Computed values

| Formula | Case | Method | Remark | Enthalpy at 298 K relative to the separated reactants [kJ/mol] |
|---|---|---|---|---|
| exit-channel complex of the gas-phase Ga(CH₃)₃ + SiH₂Cl₂ → Ga(CH₃)₂Cl + SiH₂ClCH₃ ligand exchange | singlet state | r²SCAN-D4//ωB97X-D3(BJ) | not checked against measurements | -97.1 |
| reactant complex of the gas-phase reaction MoH2Cp2 + Si(OH)4 → MoH2(OSi(OH)3)Cp + CpH | singlet; second reactant: a molecular model of a silanol, in a model with no Si-H; surface modeled: silica | ωB97M-V//ωB97X-D3(BJ) | not checked against measurements | -38.9 |
| product complex of the gas-phase reaction Zr(N(CH3)2)4 + HOSiH2OSiH2OH → Zr(OSiH2OSiH2OH)(N(CH3)2)3 + HN(CH3)2 | singlet; second reactant: a molecular model of a pair of neighbouring silanols; surface modeled: silica | ωB97M-V//ωB97X-D3(BJ) | not checked against measurements | -199.4 |
| reactant adduct in the vapor-phase ligand-exchange step WOF₄ + AlH₃ → WH(O)F₃ + AlH₂F | singlet state | PBE0-D3(BJ)//ωB97X-D3(BJ) | not checked against measurements | -91.9 |
| exit-channel complex of the gas-phase RuF₅ + AlH(CH₃)₂ → RuHF₄ + Al(CH₃)₂F ligand exchange | spin-3/2 state | PBE0-D3(BJ)//ωB97X-D3(BJ) (ωB97X-V for some structures) | not checked against measurements | -441.6 |
| reaction intermediate (RhH(CO)₄ + SiH₂ → Rh(SiH₃)(CO)₄, insertion, gas phase) | spin multiplicity 1, containing both the breaking and the forming bonds | ωB97M-V//ωB97X-D3(BJ) | not checked against measurements | -48.1 |
| the reactant complex of the gas-phase abstraction Al(CH3)2Cl + CH3 → Al(CH2)(CH3)Cl + CH4 | doublet | PBE0-D3(BJ)//ωB97X-D3(BJ) | not checked against measurements | -33.0 |
| reactant complex of the gas-phase abstraction Ti(N(CH3)2)4 + H → Ti(CH3NCH2)(N(CH3)2)3 + H2 | in the doublet electronic state | r²SCAN-D4//ωB97X-D3(BJ) | not checked against measurements | -39.4 |
| intermediate of the gas-phase reaction MoO2Br2 + Si(NH2)3 → MoO2Br + SiBr(NH2)3 | doublet, with both the old and the new bonds; second reactant: a molecular model of a K centre, which is a threefold Si with an unpaired electron; surface modeled: silicon nitride | PW6B95-D3(BJ)//ωB97X-D3(BJ) | not checked against measurements | -176.5 |
| reactant complex of the gas-phase oxidative addition RhCp(CO) + CH3CH2I → Rh(C2H5)CpI(CO) | singlet state | ωB97M-V//ωB97X-D3(BJ) | not checked against measurements | -117.4 |
| the product complex of the gas-phase ligand exchange Ti(CH3CH(CH3)O)4 + AlH3 → TiH(CH3CH(CH3)O)3 + AlH2(CH3CH(CH3)O) | singlet | r²SCAN-D4//ωB97X-D3(BJ) | not checked against measurements | -167.4 |
| reactant complex of the gas-phase oxidative addition Rh(EtCp) + HCl → RhH(EtCp)Cl | total spin 1 | ωB97M-V//ωB97X-D3(BJ) | not checked against measurements | -46.7 |
| reactant complex of the gas-phase oxidative addition Ru(CH3)Cp(CO) + NH3 → RuH(CH3)(NH2)Cp(CO) | singlet state | ωB97M-V//ωB97X-D3(BJ) | not checked against measurements | -113.3 |
| complexed product pair [SiCl₂(CH₂CH₂CH₃)···SiCl(OSiH₃)₃] from the reaction of SiCl₃(CH₂CH₂CH₃) with Si(OSiH₃)₃ in the gas phase | doublet; second reactant: a molecular model of an E′ centre, which is a threefold Si with an unpaired electron; surface modeled: silica | PBE0-D3(BJ)//ωB97X-D3(BJ) | not checked against measurements | -58.1 |
| reactant complex of the gas-phase reaction HfCp2Cl2 + SiH(OSiH3)3 → Hf(Si(OSiH3)3)Cp2Cl + HCl | singlet; second reactant: a molecular model of a hydride; surface modeled: silica | PW6B95-D3(BJ)//ωB97X-D3(BJ) | not checked against measurements | -33.8 |
| an intermediate of the gas-phase reaction HfI4 + HOSiH2OSiH2OH → Hf(OSiH2OSiH2OH)I3 + HI | singlet, whose only reacting bonds are the old Hf-I and the old H-O and the new Hf-O and the new H-O; path: proton relay through the neighboring OH; second reactant: a molecular model of a pair of neighbouring silanols; surface modeled: silica | r²SCAN-D4//ωB97X-D3(BJ) | not checked against measurements | -53.9 |
| an intermediate of the gas-phase ligand exchange Ir(EtCp)(chd) + AlH3 → IrH(chd) + AlH2(EtCp) | singlet, with both the old and the new bonds; chd: 1,3-cyclohexadiene | PW6B95-D3(BJ)//ωB97X-D3(BJ) | not checked against measurements | -83.7 |
| reactant complex of the gas-phase oxidative addition Rh(acac) + HI → RhH(acac)I | triplet; acac: acetylacetonate | r²SCAN-D4//ωB97X-D3(BJ) | not checked against measurements; a ground state's spin is unsure | -89.5 |
| gas-phase HfI₄·SiH₃OSiOSiH₃ reactant adduct prior to conversion into Hf(SiI(OSiH₃)₂)I3 | singlet; second reactant: a molecular model of a twofold Si, which is a silylene; surface modeled: silica | PBE0-D3(BJ)//ωB97X-D3(BJ) | not checked against measurements | -86.5 |
| the product complex of the gas-phase reaction Ru(C2H5)Cp(CO)2 + Si(O)(OSiH3)3 → Ru(CH3CH)Cp(CO)2 + Si(OH)(OSiH3)3 | doublet; second reactant: a molecular model of a non-bridging oxygen, which is an Si-O radical; surface modeled: silica | PW6B95-D3(BJ)//ωB97X-D3(BJ) | not checked against measurements | -152.7 |
| the reactant complex of the gas-phase oxidative addition CuCl + HI → CuHClI | singlet | PW6B95-D3(BJ)//ωB97X-D3(BJ) | not checked against measurements | -91.9 |
| intermediate in the gas-phase ligand metathesis Al(CH₃)₃ + BH₃ → AlH(CH₃)₂ + BH₂CH₃ | spin multiplicity 1, containing both the breaking and the forming bonds | ωB97M-V//ωB97X-D3(BJ) | not checked against measurements | -132.9 |
| reactant complex of the gas-phase oxidative addition Ir(MeCp) + SiH2Cl2 → IrH(SiHCl2)(MeCp) | total spin 1 | PW6B95-D3(BJ)//ωB97X-D3(BJ) | not checked against measurements; strong spin-orbit coupling is left out | -115.4 |
| reactant complex of the gas-phase abstraction Ir(EtCp)(cod) + OH → Ir(cyclo[C(CH2CH2)CHCHCHCH])(cod) + H2O | doublet; cod: 1,5-cyclooctadiene | PBE0-D3(BJ)//ωB97X-D3(BJ) | not checked against measurements | -52.3 |
| reactant complex of the gas-phase ligand exchange Ir(acac)(CO)2 + BH3 → IrH(CO)2 + BH2OC(CH3)(CHC(CH3)(O)) | singlet; acac: acetylacetonate | r²SCAN-D4//ωB97X-D3(BJ) | not checked against measurements | -67.0 |
| the reactant complex of the gas-phase abstraction CuCl + H → Cu + HCl | doublet | ωB97M-V//ωB97X-D3(BJ) | not checked against measurements | -123.3 |
| exit-channel complex of the gas-phase MoO₂Cl₂ + Al(C₂H₅)₃ → MoO₂(C₂H₅)Cl + Al(C₂H₅)₂Cl ligand exchange | singlet state | PBE0-D3(BJ)//ωB97X-D3(BJ) | not checked against measurements | -173.0 |
| intermediate of the gas-phase ligand exchange CoCp(CO)2 + AlH3 → CoH(CO)2 + AlH2Cp | spin multiplicity 1, containing both the breaking and the forming bonds | ωB97M-V//ωB97X-D3(BJ) | not checked against measurements | 1.1 |
| the product complex of the gas-phase ligand exchange Al(CH3)2Cl + Si2H6 → AlH(CH3)2 + SiH3SiH2Cl | singlet | PBE0-D3(BJ)//ωB97X-D3(BJ) | not checked against measurements | 45.9 |
| reactant complex of the gas-phase insertion MoH2Cp2 + SiH2 → MoH(SiH3)Cp2 | singlet state | ωB97M-V//ωB97X-D3(BJ) | not checked against measurements | -96.9 |
| pre-reactive complex of the abstraction AlH(CH₃)₂ + NH₂ → Al(CH₃)₂ + NH₃ in the gas phase | in the doublet electronic state | r²SCAN-D4//ωB97X-D3(BJ) | not checked against measurements | -148.1 |
| exit-channel complex of the gas-phase HfCl₄ + Al(CH₃)₃ → Hf(CH₃)Cl₃ + Al(CH₃)₂Cl ligand exchange | singlet state | r²SCAN-D4//ωB97X-D3(BJ) | not checked against measurements | -76.2 |